Simulation summary

In2O3 (space group Pbca), +3% biaxial strain in the (001) plane by DFT-PBE → mean in-plane stress, positive in tension 5.915 GPa
monoclinic sodium carbonate by DFT-PBE → shortest distance from O to its first shell of neighbours 1.301 Å, longest distance from O to its first shell of neighbours 1.302 Å
Ge2CO2 (space group I-4m2) by DFT (LDA) → computed smallest direct gap 1.749 eV
CdTeMoO6 (space group P-421m), +2% biaxial strain in the (001) plane, other dimensions held by PBE+D3(BJ) → mean distance to the nearest neighbour 1.878 Å, shortest distance from Mo to its first shell of neighbours 1.722 Å, longest distance from Mo to its first shell of neighbours 1.881 Å